DFT results

SrGa2As2 (P63/mmc) by r²SCAN → bulk elastic modulus 58 GPa
trigonal Ge4Sb2Te7 by r2SCAN+rVV10 → bulk elastic modulus 40 GPa
LiHf2N3 (Immm) by r²SCAN → bulk elastic modulus 200 GPa
VMoC (P3m1) by r²SCAN → bulk elastic modulus 260 GPa
CaMg24Zn3Ni4O32 (I4/mmm) by r2SCAN+U → bulk elastic modulus 170 GPa
Ca3N2 (P-3m1) by r²SCAN → bulk elastic modulus 69 GPa
TlDyTe4 (P4/nbm) by r2SCAN+rVV10 → bulk elastic modulus 37 GPa
Sr3Ag4Al4 (Immm) by r²SCAN → bulk elastic modulus 50 GPa
Zr3GaO (Pnma) by r2SCAN+rVV10 → bulk elastic modulus 152 GPa
CuAs2 (C2/c) by r²SCAN → bulk elastic modulus 69 GPa
Mg2Hg (Pnma) by r²SCAN → bulk elastic modulus 52 GPa
Cu8Cd4Sn3RuTe8Se8 (Imm2) by r2SCAN+rVV10 → bulk elastic modulus 59 GPa